Computed values

We ran DFT-LDA on CrRh3 [Pm-3m] (tetrahedral magnetic structure) (remark: doubtful) and found that its energy relative to the ferromagnetically initialized state is 78.61 meV per Cr atom.
We ran DFT-LDA on BaCrF6 [Fm-3m] (spins up-up-down) (remark: doubtful: it includes the strain energy of another functional's geometry) and found that its energy relative to the ferromagnetically initialized state is 3.461 meV per Cr atom.
We ran rMS-RPBEl on Ta4Cr3C7 [R3] (↑↑↓ spin order) (remark: doubtful: it includes the strain energy of another functional's geometry) and found that its energy relative to the ferromagnetically initialized state is 45.09 meV per Cr atom.
When RuCrSb2 [Pmc2_1] (spin spiral, turn angle 90°) is calculated with DFT (PBEsol) (remark: doubtful), the energy relative to the ferromagnetically initialized state is 53.66 meV per Cr atom.
When Cr2ZrTiN4 [C2/m] (↑↑↓ spin order) is calculated with DFT-LDA (remark: doubtful), the energy relative to the ferromagnetically initialized state is 125.6 meV per Cr atom.
We ran r2SCAN meta-GGA on CrNi3Te4 [R3m] (spins 120° spiral) (remark: doubtful) and found that its energy relative to the ferromagnetically initialized state is 26.35 meV per Cr atom.
When CrRh2Se4 [C2/m] (↑↑↓ spin order) is calculated with DFT (PBEsol) (remark: doubtful), the energy relative to the ferromagnetically initialized state is -48.95 meV per Cr atom.
When α-Sr2CrO4 [I4/mmm] (↑↑↓ spin order) is calculated with HSE06 hybrid DFT (remark: doubtful: it includes the strain energy of another functional's geometry), the energy relative to the ferromagnetically initialized state is -20.40 meV per Cr atom.
We ran DFT (PBEsol) on CrPSiO [Pmc21] (spins 90° spiral) (remark: doubtful) and found that its energy relative to the ferromagnetically initialized state is -77.15 meV per Cr atom.
When SrCuCrS3 [P21/m] (spins 90° spiral) is calculated with HSE06 hybrid DFT (remark: doubtful: the k-mesh, or the interpolation on it, may be too coarse), the energy relative to the ferromagnetically initialized state is 66.03 meV per Cr atom.
When CrWN2 [R3m] (spins up-up-down) is calculated with r2SCAN-L (remark: doubtful: it includes the strain energy of another functional's geometry), the energy relative to the ferromagnetically initialized state is -182.8 meV per Cr atom.
We ran DFT (PBEsol) on HfCrAl6 [P4/mmm] (spin spiral, turn angle 120°) (remark: doubtful) and found that its energy relative to the ferromagnetically initialized state is 63.42 meV per Cr atom.
When PdCrO4 [Cmmm] (↑↑↓ spin order) is calculated with DFT-LDA (remark: doubtful: it includes the strain energy of another functional's geometry), the energy relative to the ferromagnetically initialized state is 9.536 meV per Cr atom.
When CrTi2NbN4 [Cm] (spins 120° spiral) is calculated with BLYP (remark: doubtful: it includes the strain energy of another functional's geometry), the energy relative to the ferromagnetically initialized state is 47.82 meV per Cr atom.
We ran DFT-LDA on CrNiSi [Pnma] (up-down-up-down spin configuration) (remark: doubtful: it includes the strain energy of another functional's geometry) and found that its energy relative to the ferromagnetically initialized state is 43.86 meV per Cr atom.
We ran HISS on BaCuCrAs2 [I-4m2] (↑↑↓ spin order) (remark: doubtful) and found that its energy relative to the ferromagnetically initialized state is 321.2 meV per Cr atom.